Simulation summary

formula; space group; system; functional; remark; ΔEf [eV]
TiIrCuAl6; P4mm; neutral Ti-on-Ir antisite, 36-atom cell, from the pure elements; rSCAN; doubtful: it includes the strain energy of another functional's geometry; 3.23